First-principles data

LiFePb2O6, (010) film, about 8 Å thick (on the ordered crystal's own axes), with Zr for the outermost Pb | BEEF-vdW | net spin moment 0.26 μB per atom
IrNi5 (10-10) (space group P-62m, No. 189), 7.5 Å film | HSE06 | net spin moment 0.93 μB per atom